DFT results

DFT (PBEsol) run on Pt5NiPd2Fe2 (P1, triclinic) finished: volume = 13.9 Å³ per atom
r²SCAN+SOC run on AgMgF4 (P21/c, monoclinic), (001)-oriented surface, thickness t = 13.5 Å (remark: doubtful: it includes the strain energy of another functional's geometry) finished: surface energy = 0.65 J/m²